At the the Bethe-Salpeter equation for an X-ray absorption spectrum (on r2SCAN's bands) level, Li2Ta4O11 [R-3c] (remark: at one of O's 3 sites) shows a cross-section at the first peak of the O K edge by the Bethe-Salpeter equation of 2.20 Mb.
According to the Bethe-Salpeter equation for an X-ray absorption spectrum (on r2SCAN's bands), Rb2Zn2O3 [P21/c] (remark: at one of O's 2 sites) has a cross-section at the first peak of the O K edge by the Bethe-Salpeter equation of 1.76 Mb.
At the the Bethe-Salpeter equation for an X-ray absorption spectrum (on r2SCAN's bands) level, Na2Y2B2TeO10 [P21/c, no. 14] (remark: at one of O's 5 sites) shows a cross-section at the first peak of the O K edge by the Bethe-Salpeter equation of 1.90 Mb.
At the the Bethe-Salpeter equation for an X-ray absorption spectrum (on r2SCAN's bands) level, ecandrewsite (ZnTiO3) shows a cross-section at the first peak of the O K edge by the Bethe-Salpeter equation of 1.48 Mb.
At the the Bethe-Salpeter equation for an X-ray absorption spectrum (on r2SCAN's bands) level, LiScSiO4 [Pnma, no. 62] (remark: at one of O's 3 sites) shows a cross-section at the first peak of the O K edge by the Bethe-Salpeter equation of 1.19 Mb.
At the the Bethe-Salpeter equation for an X-ray absorption spectrum (on r2SCAN's bands) level, RbNaO [P4/nmm, no. 129] shows a cross-section at the first peak of the O K edge by the Bethe-Salpeter equation of 2.03 Mb.
According to the Bethe-Salpeter equation for an X-ray absorption spectrum (on r2SCAN's bands), PbGa2O4 [Ama2, no. 40] (remark: at one of O's 3 sites) has a cross-section at the first peak of the O K edge by the Bethe-Salpeter equation of 1.71 Mb.
According to the Bethe-Salpeter equation for an X-ray absorption spectrum (on r2SCAN's bands), natroxalate (Na2C2O4) (remark: at one of O's 2 sites) has a cross-section at the first peak of the O K edge by the Bethe-Salpeter equation of 2.25 Mb.
At the the Bethe-Salpeter equation for an X-ray absorption spectrum (on r2SCAN's bands) level, Pb3O2Se [Cmcm, no. 63] shows a cross-section at the first peak of the O K edge by the Bethe-Salpeter equation of 1.92 Mb.
According to the Bethe-Salpeter equation for an X-ray absorption spectrum (on r2SCAN's bands), Mg3Nb2O8 [Cmce, no. 64] (remark: at one of O's 3 sites) has a cross-section at the first peak of the O K edge by the Bethe-Salpeter equation of 2.42 Mb.
At the the Bethe-Salpeter equation for an X-ray absorption spectrum (on r2SCAN's bands) level, Sm3GaO6 [Cmc21, no. 36] (element: O, site: O4) (remark: at one of O's 4 sites) shows a cross-section at the first peak of the O K edge by the Bethe-Salpeter equation of 1.98 Mb.
According to the Bethe-Salpeter equation for an X-ray absorption spectrum (on r2SCAN's bands), NaNiIO6 [P312] has a cross-section at the first peak of the O K edge by the Bethe-Salpeter equation of 1.91 Mb.
According to the Bethe-Salpeter equation for an X-ray absorption spectrum (on r2SCAN's bands), Y2GeO5 [C2/c] (remark: at one of O's 5 sites) has a cross-section at the first peak of the O K edge by the Bethe-Salpeter equation of 2.05 Mb.
According to the Bethe-Salpeter equation for an X-ray absorption spectrum (on r2SCAN's bands), HoZnAsO [P4/nmm] has a cross-section at the first peak of the O K edge by the Bethe-Salpeter equation of 1.33 Mb.
At the the Bethe-Salpeter equation for an X-ray absorption spectrum (on r2SCAN's bands) level, HfW2O8 [C2/c] (remark: at one of O's 4 sites) shows a cross-section at the first peak of the O K edge by the Bethe-Salpeter equation of 1.32 Mb.
At the the Bethe-Salpeter equation for an X-ray absorption spectrum (on r2SCAN's bands) level, CdMoO2(PO4) [P21/c, no. 14] (element: O, site: O3) (remark: at one of O's 6 sites) shows a cross-section at the first peak of the O K edge by the Bethe-Salpeter equation of 4.18 Mb.
At the the Bethe-Salpeter equation for an X-ray absorption spectrum (on r2SCAN's bands) level, Pr3SbO3 [C2/m, no. 12] (remark: at one of O's 3 sites) shows a cross-section at the first peak of the O K edge by the Bethe-Salpeter equation of 2.07 Mb.
According to the Bethe-Salpeter equation for an X-ray absorption spectrum (on r2SCAN's bands), K3Ca(HPO4)(PO4) [Cm, no. 8] has a cross-section at the first peak of the O K edge by the Bethe-Salpeter equation of 2.75 Mb.
According to the Bethe-Salpeter equation for an X-ray absorption spectrum (on r2SCAN's bands), La4Ti3O12 [R-3, no. 148] (remark: at one of O's 2 sites) has a cross-section at the first peak of the O K edge by the Bethe-Salpeter equation of 1.07 Mb.
At the the Bethe-Salpeter equation for an X-ray absorption spectrum (on r2SCAN's bands) level, wulfenite (PbMoO4) shows a cross-section at the first peak of the O K edge by the Bethe-Salpeter equation of 2.39 Mb.
At the the Bethe-Salpeter equation for an X-ray absorption spectrum (on r2SCAN's bands) level, BaZn2O3 [Cmc21] (remark: at one of O's 2 sites) shows a cross-section at the first peak of the O K edge by the Bethe-Salpeter equation of 2.06 Mb.
According to the Bethe-Salpeter equation for an X-ray absorption spectrum (on r2SCAN's bands), Ca3Ti2O7 [Cmc21] has a cross-section at the first peak of the O K edge by the Bethe-Salpeter equation of 1.61 Mb.
At the the Bethe-Salpeter equation for an X-ray absorption spectrum (on r2SCAN's bands) level, CsCrO3F [Cc, no. 9] (element: O, site: O2) (remark: at one of O's 3 sites) shows a cross-section at the first peak of the O K edge by the Bethe-Salpeter equation of 3.10 Mb.
At the the Bethe-Salpeter equation for an X-ray absorption spectrum (on r2SCAN's bands) level, Sr3ErRhO6 [R-3c, no. 167] shows a cross-section at the first peak of the O K edge by the Bethe-Salpeter equation of 1.71 Mb.